Computed values

[HSEsol] GeO8Sn3 (space group #65): calculated maximum gap around the Fermi energy = 2.639 eV, calculated ε(lowest unoccupied) − ε(highest occupied) = 2.639 eV
[HSE06@PBE] BrCl2Li3 (space group #71): calculated VBM–CBM gap = 6.74 eV
[DFT (LDA)] Cu2GaInO4 (space group #164), Pb_Ga, 1 in 4 (remark: doubtful): total spin moment ms of the cell = 0.033 Bohr magnetons, maximum atom-resolved spin moment = 0.010 Bohr magnetons
[r2SCAN+D3(BJ)] Hf2S2SeTe (space group #2): average distance from Te to its 3 nearest neighbors = 2.883 angstrom